YbPrSe<sub>3</sub> (space group #63), at 600 kelvin
functional: r2SCAN+rVV10
frequency below which heat is carried in 100 nm grains (50%): 52 cm-1
frequency below which heat is carried in 100 nm grains (90%): 129 cm-1

HoSI (space group #59), at 600 kelvin
functional: r2SCAN+rVV10
frequency below which heat is carried in 100 nm grains (50%): 62 cm-1
frequency below which heat is carried in 100 nm grains (90%): 244 cm-1

MgSrBaSbAs (space group #36), at 600 kelvin
functional: r2SCAN+rVV10
frequency below which heat is carried in 100 nm grains (50%): 46 cm-1
frequency below which heat is carried in 100 nm grains (90%): 101 cm-1

LuNaSiO<sub>4</sub> (space group #62), at 300 kelvin
functional: r2SCAN
frequency below which heat is carried in 100 nm grains (50%): 77 cm-1
frequency below which heat is carried in 100 nm grains (90%): 201 cm-1

CuSrP<sub>2</sub>O<sub>7</sub> (space group #14), at 300 kelvin
functional: r2SCAN
frequency below which heat is carried in 100 nm grains (50%): 62 cm-1
frequency below which heat is carried in 100 nm grains (90%): 181 cm-1

AlGaBiSe<sub>4</sub> (space group #126), at 600 kelvin
functional: r2SCAN+rVV10
frequency below which heat is carried in 100 nm grains (50%): 36 cm-1
frequency below which heat is carried in 100 nm grains (90%): 154 cm-1

GaInBa<sub>2</sub>Se<sub>5</sub> (space group #36), at 300 kelvin
functional: r2SCAN+rVV10
frequency below which heat is carried in 100 nm grains (50%): 47 cm-1
frequency below which heat is carried in 100 nm grains (90%): 125 cm-1

YAsTe (space group #62), at 300 kelvin
functional: r2SCAN+rVV10
frequency below which heat is carried in 100 nm grains (50%): 74 cm-1
frequency below which heat is carried in 100 nm grains (90%): 140 cm-1

PdSrTeO<sub>6</sub> (space group #149), at 300 kelvin
functional: r2SCAN
frequency below which heat is carried in 100 nm grains (50%): 88 cm-1
frequency below which heat is carried in 100 nm grains (90%): 275 cm-1

Li6CoO4 (space group P42/nmc), at 600 K
functional: r2SCAN+U
frequency below which heat is carried in 100 nm grains (50%): 99 cm-1
frequency below which heat is carried in 100 nm grains (90%): 400 cm-1

ZrBa<sub>3</sub>F<sub>10</sub> (space group #63), at 300 kelvin
functional: r2SCAN
frequency below which heat is carried in 100 nm grains (50%): 60 cm-1
frequency below which heat is carried in 100 nm grains (90%): 392 cm-1

iron(III) tantalate (space group #13), at 600 kelvin
functional: r2SCAN+U
frequency below which heat is carried in 100 nm grains (50%): 89 cm-1
frequency below which heat is carried in 100 nm grains (90%): 341 cm-1

PtBa<sub>3</sub>S<sub>2</sub> (space group #71), at 600 kelvin
functional: r2SCAN+rVV10
frequency below which heat is carried in 100 nm grains (50%): 44 cm-1
frequency below which heat is carried in 100 nm grains (90%): 99 cm-1

Mg2ZnF6 (space group Pnnm), at 300 K
functional: r2SCAN
frequency below which heat is carried in 100 nm grains (50%): 88 cm-1
frequency below which heat is carried in 100 nm grains (90%): 251 cm-1

GaInSeS<sub>2</sub> (space group #36), at 300 kelvin
functional: r2SCAN+rVV10
frequency below which heat is carried in 100 nm grains (50%): 50 cm-1
frequency below which heat is carried in 100 nm grains (90%): 109 cm-1

cadmium indium selenide (space group #121), at 300 kelvin
functional: r2SCAN+rVV10
frequency below which heat is carried in 100 nm grains (50%): 41 cm-1
frequency below which heat is carried in 100 nm grains (90%): 71 cm-1

GdSeO<sub>3</sub>Cl (space group #62), at 300 kelvin
functional: r2SCAN
frequency below which heat is carried in 100 nm grains (50%): 44 cm-1
frequency below which heat is carried in 100 nm grains (90%): 180 cm-1

CrYTeO<sub>6</sub> (space group #163), at 600 kelvin
functional: r2SCAN+U
frequency below which heat is carried in 100 nm grains (50%): 94 cm-1
frequency below which heat is carried in 100 nm grains (90%): 267 cm-1

BiSiF7 (space group P21), at 300 K
functional: r2SCAN
frequency below which heat is carried in 100 nm grains (50%): 51 cm-1
frequency below which heat is carried in 100 nm grains (90%): 513 cm-1

MgNiCoF6 (space group P-31c), at 600 K
functional: r2SCAN+U
frequency below which heat is carried in 100 nm grains (50%): 89 cm-1
frequency below which heat is carried in 100 nm grains (90%): 232 cm-1

Y<sub>2</sub>TeSe<sub>2</sub> (space group #71), at 600 kelvin
functional: r2SCAN+rVV10
frequency below which heat is carried in 100 nm grains (50%): 69 cm-1
frequency below which heat is carried in 100 nm grains (90%): 153 cm-1

Zn<sub>2</sub>BaSi<sub>2</sub>O<sub>7</sub> (space group #63), at 300 kelvin
functional: r2SCAN
frequency below which heat is carried in 100 nm grains (50%): 58 cm-1
frequency below which heat is carried in 100 nm grains (90%): 159 cm-1

GaAlN2 (space group I-42d), at 300 K
functional: r2SCAN
frequency below which heat is carried in 100 nm grains (50%): 149 cm-1
frequency below which heat is carried in 100 nm grains (90%): 329 cm-1

SnGa<sub>2</sub>CdAs<sub>4</sub> (space group #121), at 300 kelvin
functional: r2SCAN+rVV10
frequency below which heat is carried in 100 nm grains (50%): 58 cm-1
frequency below which heat is carried in 100 nm grains (90%): 133 cm-1